Calculations on interstitial Ta in 2H-molybdenum(IV) telluride with DD-RSH-CAM yield a distance from the Ta atom to its nearest neighbour, Mo (charge +1) of 2.62 Å, a distance from the Ta atom to its nearest neighbour, Mo (charge 0) of 2.62 Å and a distance from the Ta atom to its nearest neighbour, Mo (charge -1) of 2.62 Å.